First-principles data

We ran PBEsol on HSE06 geometries on Cd at a substitutional site ($\mathrm{Cd_{Ge}}$) in diamond-cubic germanium (at the measured lattice, charge -1, spin 1/2, about Cs symmetry, nucleus: Ge with 4 Ge at 2.44 to 2.45 Å, 3.92 Å from the atom with the most spin) (remark: probably depends on the cell's size; sensitive to the k-mesh; the isotropic part lacks core polarization) and found that its isotropic component of the germanium-73 hyperfine tensor is -3.03 MHz and its ⁷³Ge axial hyperfine parameter b (defined by A∥ = a + 2b) is -1.25 MHz.

When Pd substituting for Ge ($\mathrm{Pd_{Ge}}$) in argutite (germanium oxide) (charge -1, spin 1/2, about C2h symmetry, nucleus: Ge with 6 O at 1.86 to 1.92 Å, 3.43 Å from the atom with the most spin, mean of 2 alike) is calculated with r²SCAN on HSE06 geometries (remark: rough, as it's sensitive to the k-mesh; the isotropic part lacks core polarization), the isotropic component of the germanium-73 hyperfine tensor is -3.63 MHz and the ⁷³Ge axial hyperfine parameter b (defined by A∥ = a + 2b) is -0.11 MHz.

When Ge on Zr's site next to Sc on Zr's site in monoclinic ZrO2 (P21/c) (charge 0, spin 1/2, about C1 symmetry, nucleus: Ge with 6 O at 1.86 to 2.02 Å, part of the defect, 1.86 Å from the atom with the most spin) is calculated with PBEsol on HSE06 geometries (remark: a lower, rearranged state exists; the isotropic part lacks core polarization), the isotropic component of the germanium-73 hyperfine tensor is 7.03 MHz and the ⁷³Ge axial hyperfine parameter b (defined by A∥ = a + 2b) is 0.16 MHz.

We ran r²SCAN on HSE06 geometries on Zn substituting for Si ($\mathrm{Zn_{Si}}$) in zinc-blende Si$_{0.5}$Ge$_{0.5}$ (an ordered alloy, charge 0, spin 1, about C3v symmetry, nucleus: Ge with 3 Si at 2.37 to 2.40 Å and 1 Zn at 2.46 Å, with the most spin, mean of 3 alike) (remark: probably depends on the cell's size; the isotropic part lacks core polarization) and found that its isotropic component of the germanium-73 hyperfine tensor is -9.85 MHz and its ⁷³Ge axial hyperfine parameter b (defined by A∥ = a + 2b) is -3.75 MHz.